{"compound": "RbK₂H₂F", "space_group": "I4/mmm, tetragonal", "system": "+1.5% biaxial strain in the (001) plane", "method": "M08-SO", "calculated smallest direct gap [eV]": 6.735}
{"compound": "GaAl2P3", "space_group": "P3m1", "system": "at 2 GPa", "method": "DFT (LDA)", "calculated smallest direct gap [eV]": 2.169}
{"compound": "ordered Sc₀.₂₅In₀.₅Ga₀.₂₅N", "space_group": "C2/m, monoclinic", "method": "MS0", "calculated smallest direct gap [eV]": 1.482}
{"compound": "ZrPd₂O₆", "space_group": "P3̄1m, trigonal", "system": "-1% uniaxial strain along [1-100]", "method": "DFT (LDA)", "calculated smallest direct gap [eV]": 1.172}